1. TiMnFeAl (space group F-43m, #216), (1 1 0) slab, slab thickness = 4.1 Å: GAM (remark: doubtful) E_vac − E_F 4.05 eV
2. Pt2NiAl4 (space group R-3m), (10-10) surface, 6.0 Å film: LDA (remark: doubtful: it includes the strain energy of another functional's geometry) surface formation energy 1.90 J/m²
3. aluminium vanadate (space group F-43m, #216), Ge_Al, site fraction 1/8: vdW-DF total spin magnetic moment of the cell 1 μ_B, highest spin magnetic moment among all atomic sites 0.208 μ_B
4. strontium orthostannate (space group P4₂/ncm, #138), Si_O (site 1 of 3), site fraction 1/16: GGA-PBEsol (remark: doubtful: the moment doesn't fit the electron count, so bands are partly filled on this k-mesh) total spin magnetic moment of the cell 1.126 μ_B, highest spin magnetic moment among all atomic sites 0.101 μ_B
5. VCoNi3Si7 (space group Amm2), As substituting for Si (site 3 of 5), 1 in 14: HSE substitution energy 0.99 eV
6. SnTeS4 (space group Pmn21): r2SCAN+D3(BJ)-ATM calculated largest energy gap near the Fermi level 0.898 eV, calculated energy separation between the highest filled and lowest empty states 0.898 eV
7. Cs₂Na₃Br₅ (space group C2/m, #12): HSE density ρ 3.401 g/cc, average distance from each atom to its closest neighbor 3.067 Å, a-axis length 16.13 Å, b-axis length 4.691 Å, c-axis lattice parameter 11.53 Å, ∠(a, c) of the conventional cell 124.7 deg
8. lanthanum orthoferrite (space group Imma, #74), S_O (5-fold site), S doping level: 16.7%: mBEEF total spin magnetic moment of the cell 9.993 μ_B, highest spin magnetic moment among all atomic sites 4.095 μ_B
9. VCo6Ge (space group P4/mmm): GGA-PBEsol density of states within about 0.4 eV of the Fermi energy 1.279 states/eV per atom, spin polarization around the Fermi energy -36.18 %, highest spin magnetic moment among all atomic sites 1.478 μ_B
10. In₃GaPSb₃ (space group Cm, #8): SevenNet-l3i5 (machine-learned potential) shear modulus (VRH average) 18.05 GPa, Young's modulus E in the Hill approximation 47.49 GPa, ν (Hill average) 0.316, empirical Vickers hardness estimate 2.725 GPa, longitudinal wave velocity of the polycrystalline aggregate 3.571 km s⁻¹, polycrystalline shear wave velocity 1.854 km s⁻¹
11. In₄Se₃S, neutral V_Se (site 3 of 6) in a sheet, supercell size: 32 atoms: PBEsol+D3 (remark: doubtful) electron affinity 4.77 eV
12. Pt₆Ni₂Al, (001) surface slab, around 8 Å in thickness, indices relative to the ordered structure's axes: rMS-RPBEl density of states within about 0.2 eV of the Fermi energy 0.977 states/eV per atom, spin polarization around the Fermi energy -21.64 %, highest spin magnetic moment among all atomic sites 0.814 μ_B
13. vanadium diselenide (space group Cmcm, #63): rVV10 a-axis length 3.378 Å, b-axis length 5.851 Å, c-axis lattice parameter 12.80 Å, density ρ 5.484 g/cc, average distance from each atom to its closest neighbor 2.526 Å, avg. distance from V to its 6 NNs 2.526 Å
14. CoPt3 (space group P4/mmm), (110) surface, 3.8 Å film: r²SCAN average distance from each atom to its closest neighbor 2.595 Å, slab thickness between the outermost nuclei 1.905 Å, closest atom–atom distance 2.556 Å
15. IrCu₂Al₄ (space group Cmmm, #65), neutral V_Ir, supercell size: 28 atoms: r²SCAN density of states within about 0.4 eV of the Fermi energy 0.223 states/eV per atom
16. LiCaBi (space group Pnma, #62): GGA-PBEsol average volume per atom 25.2 Å3/atom
17. D024 TiPt₃ (space group P6₃/mmc, #194), Sr_Ti (site 2 of 2), site fraction 1/12: GGA-PBEsol density of states within about 0.4 eV of the Fermi energy 0.482 states/eV per atom
18. Zr₃Al₂O (space group P4₁32, #213), N_O, site fraction 1/4: r2SCAN+D3(BJ)-ATM substitution energy 2.03 eV
19. SrRuSi₂ (space group P2₁/m, #11): GGA-PBEsol (remark: without LO-TO splitting) highest optical phonon frequency at Γ 421 cm⁻¹
20. LiLa₂FeO₆ (space group R-3, #148), Lu_La, site fraction 1/8: r2SCAN+rVV10 (remark: not the ground state) total spin magnetic moment of the cell 12 μ_B, highest spin magnetic moment among all atomic sites 2.441 μ_B
21. ZrRhZnIn (space group F-43m, #216), (1 1 0) slab, slab thickness = 9.1 Å: HSE E_vac − E_F 4.17 eV
22. Sr₂AgZn (space group P4/mmm, #123), (1 1 0) slab, slab thickness = 8.2 Å: GGA-PBEsol (remark: doubtful) density of states within about 0.2 eV of the Fermi energy 0.789 states/eV per atom
23. D03 Fe₃Ga (space group Fm-3m, #225), As_Fe (next to 4 Fe and 4 Ga), site fraction 1/24: r2SCAN+rVV10 density of states within about 0.4 eV of the Fermi energy 0.658 states/eV per atom, spin polarization around the Fermi energy -52.09 %, highest spin magnetic moment among all atomic sites 2.750 μ_B
24. Hf2NbAl (space group P4/mmm), neutral Al vacancy, 32-atom cell: HSE density of states within about 0.4 eV of the Fermi energy 0.737 states/eV per atom